Simulation summary

Al₃Sc (scandium trialuminide) [Pm-3m], L12 structure, under a constant hydrostatic tension of 2 GPa, in tension along [111], other stresses relaxed, stress and strain counted from the hydrostatic state by r2SCAN -> transverse strain ε_[1-10] under an applied tensile strain of 1% -0.1 %, transverse strain ε_[1-10] under an applied tensile strain of 2.5% -0.3 %, transverse strain ε_[1-10] under an applied tensile strain of 5% -0.6 %, transverse strain ε_[1-10] under an applied tensile strain of 7.5% -0.9 %, transverse strain ε_[1-10] under an applied tensile strain of 10% -1.1 %, transverse strain ε_[1-10] under an applied tensile strain of 12.5% -1.2 %
Mo (molybdenum) [Im-3m], ordered alloy formed by replacing 1 out of every 16 Mo atoms with Sb, neutral Mo15Sb cell of symmetry Pm-3m, in tension along [100], other stresses relaxed by r2SCAN -> transverse strain ε_[010] under an applied tensile strain of 1% -0.3 %, transverse strain ε_[010] under an applied tensile strain of 2.5% -0.7 %, transverse strain ε_[010] under an applied tensile strain of 5% -1.4 %, transverse strain ε_[010] under an applied tensile strain of 7.5% -2.1 %, transverse strain ε_[010] under an applied tensile strain of 10% -2.9 %, transverse strain ε_[010] under an applied tensile strain of 12.5% -3.7 %
W (wolfram) [Im-3m], ordered alloy formed by replacing 1 out of every 16 W atoms with P, neutral W15P cell of symmetry Pm-3m, in tension along [100], other stresses relaxed by r2SCAN -> transverse strain ε_[010] under an applied tensile strain of 1% -0.3 %, transverse strain ε_[010] under an applied tensile strain of 2.5% -0.8 %, transverse strain ε_[010] under an applied tensile strain of 5% -1.5 %, transverse strain ε_[010] under an applied tensile strain of 7.5% -2.3 %, transverse strain ε_[010] under an applied tensile strain of 10% -3.1 %, transverse strain ε_[010] under an applied tensile strain of 12.5% -3.9 %
TiN (titanium(III) nitride) [Fm-3m], ordered alloy formed by replacing 1 out of every 8 N atoms with B, neutral Ti8N7B cell of symmetry Fm-3m, in tension along [100], other stresses relaxed by r2SCAN -> strain perpendicular to both the pulling direction and [010] at 15% axial extension -2.2 %, strain perpendicular to both the pulling direction and [010] at 17.5% axial extension -2.5 %, strain perpendicular to both the pulling direction and [010] at 20% axial extension -2.8 %